First-principles data

| compound | symmetry | case | method | remark | zero-phonon transition energy for electron capture by the q = +1 defect [eV] | dFC (electron capture, initial charge state +1) [eV] | mean phonon energy ħω for electron capture at q = +1 [meV] | lower limit of the Huang-Rhys parameter for electron capture at q = +1 | classical NMP barrier (e⁻ capture, initial charge state +1) [eV] | PL peak position for radiative electron capture by the +1 charge state [eV] |
|---|---|---|---|---|---|---|---|---|---|---|
| ordered Mg0.5Zn0.5Se | P-4m2 | substitutional Cr on the Zn site, an ordered alloy | HSE06 hybrid DFT | this method missed its lab check on levels | 2.19 | 0.40 | 30 | 13.5 | 1.99 | 1.79 |